Q: What does HSE06 on r²SCAN+rVV10 geometries give for antipolar orthorhombic (Pbca) Hf0.25Zr0.75O2 with Al on 6.25% of the cation sites and compensating vacancies on 1.56% of the O sites (stress-free, one quasi-random Zr23Hf7Al2O63 cell) (remark: not checked against measurements)?
A: The highest filled level relative to the polar Pca21 phase's (aligned at the anions) is -0.02 eV and the lowest empty level relative to the polar Pca21 phase's (aligned at the anions) is 0.13 eV.

Task: estimate the HSE06 on r²SCAN+rVV10 geometries result for monoclinic (P21/c) Hf0.5Zr0.5O2 with Al on 6.25% of the cation sites and P on 6.25% of the cation sites (stress-free, one quasi-random Hf14Zr14Al2P2O64 cell) (remark: not checked against measurements; a more distorted form of the stress-free monoclinic phase is lower).
Answer: highest filled level relative to the polar Pca21 phase's (aligned at the anions) -0.07 eV and lowest empty level relative to the polar Pca21 phase's (aligned at the anions) -0.10 eV

Task: estimate the HSE06 on r²SCAN+rVV10 geometries result for nitrogen- and fluorine-codoped monoclinic ZrO2, space group P21/c, with N on 3.12% and F on 3.12% of anion sites (σ = 0, Zr32O60N2F2 supercell) (remark: not checked against measurements).
Answer: highest filled level relative to the polar Pca21 phase's (aligned at the anions) 0.02 eV and lowest empty level relative to the polar Pca21 phase's (aligned at the anions) -0.25 eV

Task: estimate the HSE06 on r²SCAN+rVV10 geometries result for Sr-doped monoclinic Hf0.75Zr0.25O2 (P21/c) with Sr on 3.12% of cation sites and charge-compensating vacancies on 1.56% of O sites (σ = 0, single SQS configuration, Hf23Zr8SrO63) (remark: not checked against measurements).
Answer: highest filled level relative to the polar Pca21 phase's (aligned at the anions) 0.04 eV and lowest empty level relative to the polar Pca21 phase's (aligned at the anions) 0.20 eV

Q: What does HSE06 on r²SCAN+rVV10 geometries give for ZrO2 in the antipolar Pbca structure, dual-substituted on the cation sublattice with 6.25% Ge and 6.25% Ce (σ = 0, single SQS configuration, Zr28Ge2Ce2O64) (remark: not checked against measurements)?
A: The highest filled level relative to the polar Pca21 phase's (aligned at the anions) is 0.15 eV and the lowest empty level relative to the polar Pca21 phase's (aligned at the anions) is -0.01 eV.

Task: estimate the HSE06 on r²SCAN+rVV10 geometries result for tetragonal (P42/nmc) Hf0.5Zr0.5O2 with Y on 12.5% of the cation sites and Mo on 6.25% of the cation sites (stress-free, one quasi-random Hf13Zr13Y4Mo2O64 cell) (remark: not checked against measurements; the tetragonal cell is distorted, and is tetragonal only on average).
Answer: highest filled level relative to the polar Pca21 phase's (aligned at the anions) -0.10 eV and lowest empty level relative to the polar Pca21 phase's (aligned at the anions) 0.45 eV

Q: What does HSE06 on r²SCAN+rVV10 geometries give for antipolar orthorhombic (Pbca) HfO2 with La on 3.12% of the cation sites, Y on 3.12% of the cation sites and compensating vacancies on 1.56% of the O sites (stress-free, one quasi-random Hf30LaYO63 cell) (remark: not checked against measurements)?
A: The highest filled level relative to the polar Pca21 phase's (aligned at the anions) is -0.08 eV and the lowest empty level relative to the polar Pca21 phase's (aligned at the anions) is 0.13 eV.

Task: estimate the HSE06 on r²SCAN+rVV10 geometries result for tetragonal (P42/nmc) ZrO2 with Ge on 3.12% of the cation sites and Sn on 3.12% of the cation sites (stress-free, one quasi-random Zr30GeSnO64 cell) (remark: not checked against measurements).
Answer: highest filled level relative to the polar Pca21 phase's (aligned at the anions) -0.13 eV and lowest empty level relative to the polar Pca21 phase's (aligned at the anions) 0.22 eV

Task: estimate the HSE06 on r²SCAN+rVV10 geometries result for Ga-V co-doped m-ZrO2 (P21/c), 3.12 cat% Ga and 3.12 cat% V (σ = 0, single SQS configuration, Zr30GaVO64) (remark: not checked against measurements).
Answer: highest filled level relative to the polar Pca21 phase's (aligned at the anions) 0.03 eV and lowest empty level relative to the polar Pca21 phase's (aligned at the anions) 0.04 eV